Simulation summary

Co2SnAs [P21/c] / r²SCAN+rVV10 / bulk modulus K 140 GPa
Mg₂CdSe₃ [Cc] / PBE0 / E_form -1.21 eV/atom
Ga₃₁SbO₄₈ [P1] / r²SCANh / computed electronic band gap Eg with SOC included 1.92 eV / crystallographic density Dx 6.71 g/cc / formation energy ΔEcp relative to the most competing phases 110 meV atom⁻¹
Cd2SnSiAs4 [I-4] / r²SCAN+rVV10 / particle elongation (Gibbs–Wulff construction) 1.02 / flatness of the equilibrium crystal habit 1 / Wulff area fraction of the main facet family 40 % / area-averaged γ of the equilibrium crystal shape (ECS) 0.759 J/m^2 / E_f of a 5 nm nanoparticle -0.028 eV/atom / Wulff shape sphericity Ψ 0.95
GdMoO₅ [P2₁/c], (010) slab / DFT-r2SCAN / valence band maximum below the vacuum level 7.41 eV
MgNb₂Ru₃ [P3̄m1], (101̄1) slab / DFT-r2SCAN / vacuum work function 3.88 eV
ordered Mg₀.₅Cd₀.₅S [P4̄m2] / r²SCAN+rVV10 / bulk modulus K 62 GPa
Li2CdTiO4 [I-42m] / DFT-HSE06 / cell volume per atom 12.0 Å3/atom
marcasite-type manganese diantimonide / DFT-r2SCAN / computed E_gap 0.00 eV
As₈Te₃ [R3̄m] / r²SCAN+rVV10 / E_form 0.04 eV/atom
ordered BeSn₀.₅Si₀.₅P₂ [I4̄], N interstitial (Nᵢ) / the study of a defect (r²SCAN, against HSE06's band edges) / formation energy of the defect with the Fermi level at mid-gap, under growth conditions that favour it 3.14 eV / energy to form the interstitial from its elemental reservoir at a mid-gap Fermi level 1.14 eV
La5In2Bi2 [Cmce] / DFT-r2SCAN / cell volume per atom 34.8 Å3/atom